Simulation summary

Q: What does r2SCAN+U give for the (001) surface plane of V4MgO10 in P-1 (outermost layer O, subsurface V)?
A: The surface energy per unit area is 0.98 J m⁻².

Q: What does DFT-r2SCAN give for the (100) surface plane of Ta2BaO6 in Pmma (outermost layer half a layer of BaO, subsurface O)?
A: The surface energy per unit area is 0.93 J m⁻².

Task: estimate the DFT-r2SCAN result for the (101) surface plane of PdDy2BaO5 in P4/mbm (outermost layer Dy, subsurface 2 O).
Answer: surface energy per unit area 1.37 J m⁻²

Q: What does r2SCAN+rVV10 give for the (11-20) surface plane of BiIn2 in P6_3/mmc (outermost layer BiIn2, subsurface BiIn2)?
A: The surface energy per unit area is 0.44 J m⁻².

Task: estimate the DFT-r2SCAN result for the (001) surface plane of AgNiS2O8 in P-1 (outermost layer half a layer of Ag, subsurface O).
Answer: surface energy per unit area 0.52 J m⁻²

Task: estimate the DFT-r2SCAN result for the (001) surface plane of ScYSb in P4/nmm (outermost layer Y, subsurface Sb).
Answer: surface energy per unit area 0.84 J m⁻²

Task: estimate the DFT-r2SCAN result for the (110) surface of YPd in Cmcm (ending in Pd over Y).
Answer: surface energy per unit area 1.32 J m⁻²

Q: What does r2SCAN+U give for the (010) surface plane of V3GaO8 in Cm (outermost layer V3GaO8, subsurface V3GaO8)?
A: The surface energy per unit area is 0.79 J m⁻².

Task: estimate the DFT-r2SCAN result for the (100) surface plane of NbKO3 in Amm2 (outermost layer half a layer of KO, subsurface NbO2).
Answer: surface energy per unit area 0.99 J m⁻²

Q: What does r2SCAN+U give for the (121) surface of ScCrO3 in Pnma (ending in O over 2 O, O, O, Sc and Sc)?
A: The surface energy per unit area is 1.68 J m⁻².

Task: estimate the r2SCAN+rVV10 result for the (010) surface plane of Pd2BaSe4 in P2_1/m (outermost layer half a layer of PdSe2, subsurface BaPdSe2).
Answer: surface energy per unit area 0.82 J m⁻²

Q: What does r2SCAN+rVV10 give for the (010) surface of Sr5Ge2P6 in Pbam (ending in Sr over P)?
A: The surface energy per unit area is 0.88 J m⁻².

Q: What does DFT-r2SCAN give for the (111) surface plane of B2 WTa (outermost layer half a layer of W, subsurface Ta)?
A: The surface energy per unit area is 3.48 J m⁻².

Q: What does DFT-r2SCAN give for the (100) surface plane of monoclinic ZnAs2 (outermost layer ZnAs, subsurface 2 As)?
A: The surface energy per unit area is 0.42 J m⁻².

Task: estimate the DFT-r2SCAN result for the (100) surface plane of IrFe3 in Fm-3m (outermost layer half a layer of Fe, subsurface FeIr).
Answer: surface energy per unit area 2.89 J m⁻²

Task: estimate the r2SCAN+rVV10 result for the (1110) surface plane of ZnCd2Hg2Te5 in I-4m2 (outermost layer ZnCd2Hg2Te5, subsurface ZnCd2Hg2Te5).
Answer: surface energy per unit area 0.33 J m⁻²

Task: estimate the DFT-r2SCAN result for the (001) surface of SrPtAl2 in Cmcm (ending in Al over SrPt).
Answer: surface energy per unit area 1.17 J m⁻²

Task: estimate the DFT-r2SCAN result for the (11-20) surface of TeO3 in R-3c (ending in 2 O over O).
Answer: surface energy per unit area 1.40 J m⁻²

Q: What does r2SCAN+U give for the (110) surface plane of groatite (NaCaMn2H2P3O12) (outermost layer O, subsurface NaMnO)?
A: The surface energy per unit area is 0.62 J m⁻².

Task: estimate the DFT-r2SCAN result for the (001) surface plane of RbCON4H in P-1 (outermost layer 2 N, subsurface RbN).
Answer: surface energy per unit area 0.09 J m⁻²

Task: estimate the DFT-r2SCAN result for the (011) surface plane of BaMn3P3O12 in Imma (outermost layer half a layer of MnO4, subsurface 2 Mn).
Answer: surface energy per unit area 0.95 J m⁻²

Q: What does DFT-r2SCAN give for the (100) surface plane of HfScSb in P4/nmm (outermost layer HfScSb, subsurface HfScSb)?
A: The surface energy per unit area is 1.44 J m⁻².

Q: What does DFT-r2SCAN give for the (130) surface plane of LaBa4O5 in I4 (outermost layer O, subsurface Ba4LaO3)?
A: The surface energy per unit area is 0.41 J m⁻².

Q: What does DFT-r2SCAN give for the (101) surface of NdCo2B2 in I4/mmm (ending in B over Co)?
A: The surface energy per unit area is 2.45 J m⁻².